We ran HSE06-D3(BJ)//r2SCAN+rVV10 on the etch step (*Si)SiF3 + H2O(g) → *SiH + SiF3(OH)(g) (H2O breaking the last Si-Si back bond; once the site has reacted with 2 F2) on F-terminated Si(111) (one F per surface Si atom) (1.15 nm² surface cell) (remark: r2SCAN+rVV10 missed its lab check on barriers; an adsorbed atom starts beneath the surface; other bonds change too) and found that its activation barrier (from the adsorbed state) is 0.50 eV, its transition-state energy (relative to the separated reactants) is 0.19 eV and its overall barrier (largest rise from any state to a later one, desorption included) is 0.50 eV.
When the reaction O-H* + Ru(acac)2(CO)2 → O-Ru(acac)(CO)2* + Hacac (Ru(acac)2(CO)2 = bis(acetylacetonato)dicarbonylruthenium) on β-Si3N4(0001) with mixed OH/NH termination (6.0 and 6.0 groups per nm², respectively) (1.50 nm² supercell) is calculated with r2SCAN+rVV10 (remark: this method missed its lab check on barriers; the saddle may be that of another motion; the slab has a lower form), the activation barrier (from the adsorbed state) is 1.21 eV and the transition-state energy (relative to the separated reactants) is 0.30 eV.